DFT results

| Compound | Symmetry | Method | Drude plasma frequency anisotropy ratio at the r2SCAN level (largest over second largest of the three axes) |
|---|---|---|---|
| monoclinic Hf$_2$SeBr$_5$ | Cm | r²SCAN | 11.3 |